| Compound | Case | Functional | WBI(Mo–O_carboxyl) | Wiberg bond order of the Mo–OH bond to the ligand's alcohol group | Smallest Mo–O(hydroxide) Wiberg bond index (WBI) | Mo–OH Wiberg bond order (highest value) | Mo–O(water) Wiberg bond order |
|---|---|---|---|---|---|---|---|
| aqueous [Mo(C6H6O7)(OH)2(H2O)] | distorted octahedral, triplet, ligand bound by 1 alcohol OH and 2 carboxyl O, protonated at carboxyl O and coordinated alcohol O; ligand, in any protonation state: citrate | ωB97M-V/SMD//B3LYP-D4 with no outer waters | 0.50 | 0.25 | 0.87 | 0.91 | 0.31 |